Simulation summary

We ran r2SCAN+rVV10 on Rb4IBr2Cl (space group Imma) and found that its 4p-projected electron count per Rb site in the occupied bands is 6.0, its occupied Rb 4p band centre relative to the VBM is -9.13 eV, its 5p-projected electron count per I site in the occupied bands is 5.7, its occupied I 5p band centre relative to the VBM is -0.35 eV, its 4p-projected electron count per Br site in the occupied bands is 5.8 and its occupied Br 4p band centre relative to the VBM is -0.78 eV.